First-principles data

When MgSb2Te4 (Fd-3m, #227) is calculated with r²SCAN+rVV10, the volume is 34.6 Å³ per atom.
We ran RPBE on the (001) facet of Mo-Pt compound MoPt2 (P2/m, #10) and found that its adsorption energy of H by RPBE is -0.05 eV, its adsorption energy of OH by RPBE is 1.12 eV and its adsorption energy of H less that of OH by RPBE is -1.17 eV.
When Zn2Ti3O8 (P4332) is calculated with r²SCAN, the energy of formation is -2.82 eV per atom.
Measurements on BaAl2O4 (P63) find a refractive index of 1.683 (at 589 nm). When barium aluminum oxide (P6_3/mcm, #193) is calculated with r²SCAN, of the electrons alone, at long wavelengths, the birefringence is 0.008 and the refractive index is 1.711.
When tantalum nickel boride (TaNiB2) (Cmcm, #63) is calculated with r²SCAN (remark: the magnetic order is undecided), the largest atomic moment is 0.44 μB, the magnetisation is 0.00 T, the size of the spin polarisation at Fermi level is 0.00 % and the lead of parallel spins over the best other order is -2 meV per magnetic atom.
We ran r²SCAN on Ba4Bi2RhIrO10 (P-1) and found that its bulk modulus is 84 GPa.
When Ca3La2Te2O12 (P2_1/c, #14) is calculated with r²SCAN, the energy of formation is -2.65 eV per atom.
We ran r²SCAN on the (001) facet of Sc15Zr21B4C36 (P4mm, #99) and found that its adsorption energy of F by r2SCAN is -0.93 eV.
We ran r²SCAN on the (0001) surface of Ta4Pt2C3 (P-3m1) and found that its work function is 4.39 eV.
We ran r²SCAN on the (121) surface of AgAlSnS4 (I-4) (remark: may be polar) and found that its surface energy is 0.53 J/m².
We ran r²SCAN+rVV10 on barium zinc oxide (BaZn3O4) (P2_1/m, #11) and found that its shear modulus is 23 GPa and its Young's modulus is 64 GPa.
We ran r²SCAN on Cs2Mn2ZnAlAs4 (C222) and found that its density is 4.78 g/cm³, its energy above competing phases is 2 meV/atom, its cohesive energy is 3.07 eV/atom and its states at Fermi level is 0.15 per eV per atom.